Task: estimate the DFT-r2SCAN result for AgTaMoO6 [P-31c].
Answer: conduction-band effective mass 1.90 m_e

Q: What does DFT-r2SCAN give for Tl2CdF4 [I4/mmm]?
A: The conduction-band effective mass is 0.57 m_e.

Q: What does r2SCAN+U give for Ho2Cu2O5 [Pna21]?
A: The first-neighbor distance r(Cu–O) is 1.93 Å and the first-neighbor distance r(Ho–O) is 2.20 Å.

Task: estimate the DFT-HSE06 result for Ac2CoFeO6 [P4/mmm].
Answer: calculated VBM–CBM gap 2.8 eV

Task: estimate the DFT-r2SCAN result for Rh2NiSn [I4/mmm].
Answer: CIELAB lightness L* 82, CIELAB red-green coordinate a* 0.00, b* 5 and CIELAB chroma 5

Q: What does r2SCAN+rVV10 give for 119Sn Mössbauer spectroscopy of LiTlSn2I6 [R3]?
A: The ⟨δ⟩ relative to CaSnO3 or SnO2 is 3.94 mm/s.

Q: What does DFT-r2SCAN give for Li2P2S6 [C2/m]?
A: The conduction-band density-of-states effective mass is 1.8 m_e, the effective density of states in the conduction band at 300 K is 6.1e+19 per cm³, the energy separation between the two lowest conduction bands is 0.78 eV, the hole effective mass is 1.2 m_e, the effective hole mass for density of states calculations is 1.4 m_e and the N_V (300 K) is 4.3e+19 per cm³.

Task: estimate the r2SCAN+rVV10 result for NaSc2I6 [P-31c].
Answer: mean Bader charge on sodium atoms 0.86 e, mean Bader charge on scandium atoms 1.64 e and mean Bader charge on iodine atoms -0.69 e

Task: estimate the r2SCAN+U result for CaMg14FeO16 [Pmmm].
Answer: E above hull 42 meV per atom and theoretical density 3.70 g cm⁻³

Q: What does DFT-r2SCAN give for Ni3Pt4Ga [I4/mmm]?
A: The atomic volume is 13 Å³/atom.

Task: estimate the DFT-r2SCAN result for Zr6FeGa2 [P-62m].
Answer: elastic stiffness constant C11 177 GPa, elastic stiffness constant C12 73.6 GPa, elastic stiffness constant C13 72.1 GPa, elastic stiffness constant C33 154 GPa and elastic stiffness constant C44 52.3 GPa

Q: What does DFT-r2SCAN give for Zr3RuRh2 [P4/mmm]?
A: The bulk resistivity times mean free path along the axis where the product is largest is 9.01 ×10⁻¹⁶ Ω m².